First-principles data

formula, system, functional, remark, result
uncovered (110) surface of TiO2 with the rutile structure, "ordered monolayer of the thiol C7H8S (R-SH → RS* + H*, R = benzyl, H* on a surface anion), 3.49 molecules per nm², 2 per cell", rev-vdW-DF2, "not checked against measurements; sensitive to the slab's thickness; protons moved, so the layer isn't quite the equation's product", reaction energy per molecule relative to the uncoated surface and gas-phase molecules (negative = favorable) -1.27 eV; area-normalised energy of reaction between the uncoated substrate and the vapour (negative when exothermic) -4.4 eV/nm²
bare Pt(111), "ordered monolayer of the amine C6H7N (R-NH2 → RNH2*, R = phenyl), 3.75 molecules per nm², 1 per cell", optB88-vdW on rev-vdW-DF2 geometries, not checked against measurements, reaction energy per molecule relative to the uncoated surface and gas-phase molecules (negative = favorable) -1.31 eV
clean cobalt (0001) surface, "ordered monolayer of the alkyne C8H6 (R-C≡CH → RCC* + ½ H2, R = phenyl), 4.76 molecules per nm², 2 per cell", optB88-vdW on rev-vdW-DF2 geometries, not checked against measurements, reaction energy per molecule relative to the uncoated surface and gas-phase molecules (negative = favorable) -2.34 eV
clean nickel (111) surface, "ordered monolayer of the phosphonic acid C12H11O3P (R-PO(OH)2 → RPO3H* + ½ H2, R = biphenyl-4-yl), 4.81 molecules per nm², 2 per cell", rev-vdW-DF2, not checked against measurements, reaction energy per molecule relative to the uncoated surface and gas-phase molecules (negative = favorable) -2.05 eV; area-normalised energy of reaction between the uncoated substrate and the vapour (negative when exothermic) -9.8 eV/nm²; bare-substrate work function 5.36 eV
clean rhodium (111) surface, "ordered monolayer of the alcohol C18H38O (R-OH → RO* + ½ H2, R = octadecyl), 5.36 molecules per nm², 1 per cell", rev-vdW-DF2, not checked against measurements, reaction energy per molecule relative to the uncoated surface and gas-phase molecules (negative = favorable) -1.62 eV; area-normalised energy of reaction between the uncoated substrate and the vapour (negative when exothermic) -8.7 eV/nm²; bare-substrate work function 5.46 eV
clean gold (111) surface, "ordered monolayer of the amine C4H11N (R-NH2 → RNH2*, R = butyl), 5.49 molecules per nm², 2 per cell", BEEF-vdW on rev-vdW-DF2 geometries, not checked against measurements; without the herringbone reconstruction; not every molecule is bonded to the surface, reaction energy per molecule relative to the uncoated surface and gas-phase molecules (negative = favorable) -0.57 eV
clean wurtzite ZnO(10-10) slab, "ordered monolayer of the thiol C12H23F3S (R-SH → RS* + H*, R = 12,12,12-trifluorododecyl, H* on a surface anion), 3.98 molecules per nm², 2 per cell", BEEF-vdW on rev-vdW-DF2 geometries, not checked against measurements, reaction energy per molecule relative to the uncoated surface and gas-phase molecules (negative = favorable) -2.39 eV
bare Ru(10-10), "ordered monolayer of the amine C4H11N (R-NH2 → RNH2*, R = butyl), 3.49 molecules per nm², 2 per cell", rev-vdW-DF2, not checked against measurements, reaction energy per molecule relative to the uncoated surface and gas-phase molecules (negative = favorable) -1.59 eV; area-normalised energy of reaction between the uncoated substrate and the vapour (negative when exothermic) -5.6 eV/nm²; bare-substrate work function 5.08 eV
clean AlN(10-10) surface, "ordered monolayer of the phosphonic acid C11H25O3P (R-PO(OH)2 → RPO3H* + H*, R = undecyl, H* on a surface anion), 2.59 molecules per nm², 2 per cell", optB88-vdW on rev-vdW-DF2 geometries, "not checked against measurements; protons moved, so the layer isn't quite the equation's product", reaction energy per molecule relative to the uncoated surface and gas-phase molecules (negative = favorable) -7.65 eV
clean NiAl(110) surface, "ordered monolayer of the carboxylic acid C12H24O2 (R-COOH → RCOO* + ½ H2, R = undecyl), 4.33 molecules per nm², 1 per cell", optB88-vdW on rev-vdW-DF2 geometries, not checked against measurements, reaction energy per molecule relative to the uncoated surface and gas-phase molecules (negative = favorable) -2.90 eV
uncovered (110) surface of SnO2 with the rutile structure, "ordered monolayer of the phosphonic acid C11H25O4P (R-PO(OH)2 → RPO3H* + H*, R = 11-hydroxyundecyl, H* on a surface anion), 2.33 molecules per nm², 1 per cell", rev-vdW-DF2, "not checked against measurements; sensitive to the slab's thickness; protons moved, so the layer isn't quite the equation's product", reaction energy per molecule relative to the uncoated surface and gas-phase molecules (negative = favorable) -4.56 eV; area-normalised energy of reaction between the uncoated substrate and the vapour (negative when exothermic) -10.6 eV/nm²
bare β-Ga2O3(010), "ordered monolayer of the phosphonic acid C8H19O3P (R-PO(OH)2 → RPO3H* + H*, R = octyl, H* on a surface anion), 1.46 molecules per nm², 1 per cell", r2SCAN+rVV10 on rev-vdW-DF2 geometries, "not checked against measurements; the uncoated surface has a lower, rebuilt form; protons moved, so the layer isn't quite the equation's product", reaction energy per molecule relative to the uncoated surface and gas-phase molecules (negative = favorable) -5.55 eV